First-principles data

We ran HSE06 on SrZn2MnF8 (space group I-4) and found that its calculated bandgap is 5.30 eV. We ran HSE06 on Na3Sc2PaSe6 (space group C2/m) and found that its calculated bandgap is 0.00 eV. When C8H8O2S2 (space group P-1) is calculated with r2SCAN+rVV10, the calculated bandgap is 1.27 eV. When Ba2RhO4 (space group I41/acd) is calculated with HSE06, the calculated bandgap is 0.00 eV. When rhombohedral perovskite LaCuO3 is calculated with HSE06, the calculated bandgap is 1.74 eV. When In2CrF4 (space group I4/mmm) is calculated with HSE06, the calculated bandgap is 0.00 eV. When YbCO3 (space group Pmmn) is calculated with HSE06, the calculated bandgap is 3.29 eV. We ran HSE06 on PaPuBr6 (space group C2/m) and found that its calculated bandgap is 0.59 eV. When La6Ge2SiSe3 (space group C2/m) is calculated with HSE06, the calculated bandgap is 0.00 eV. We ran HSE06 on C15H10CdO6 (space group P2/c) and found that its calculated bandgap is 3.31 eV. When La8Ni2Ir (space group C2/m) is calculated with r2SCAN, the calculated bandgap is 0.00 eV. We ran HSE06 on Ca3Co2Cu2As4 (space group P-3m1) and found that its calculated bandgap is 0.00 eV.